| crystal | space group | method | volume-normalised absorption cross-section of a small spherical particle in water over 400–700 nm [μm²/μm³] | volume-normalised absorption cross-section of a small spherical particle in water over 700–1350 nm [μm²/μm³] |
|---|---|---|---|---|
| YbNi4P2 (ytterbium nickel phosphide) | No. 136 | r2SCAN | 24 | 6.1 |
| FrTlH | R-3m | r²SCAN+rVV10 | 26 | 5.8 |